Computed values

- manganese phosphide (Mn₃P₂) [#115]: r²SCAN ΔHf -0.6 eV per atom
- CCl2F2 [Fdd2]: r2SCAN+rVV10 ΔHf -1.1 eV per atom
- lead neptunium chloride (Pb₂NpCl₈) [#12]: r2SCAN+rVV10 ΔHf -1.8 eV per atom
- strontium zinc silicide (Sr₃Zn₂Si₃) [#63]: r²SCAN ΔHf -0.4 eV per atom
- lead cadmium cobalt fluoride (PbCd₂CoF₈) [#10]: r2SCAN+U ΔHf -2.4 eV per atom
- Y₃Pd₂PtSn₃ intermetallic [#189]: r²SCAN ΔHf -1.0 eV per atom
- Cs₃RuOF₅ [#107]: r²SCAN ΔHf -2.5 eV per atom
- TiTa3Mn2 [P4/mmm]: r²SCAN ΔHf -0.1 eV per atom